Calculated properties

| crystal | symmetry | theory | highest polar longitudinal frequency [cm-1] |
|---|---|---|---|
| ScOBr | Pmmn | r2SCAN and r2SCAN+rVV10 | 640 |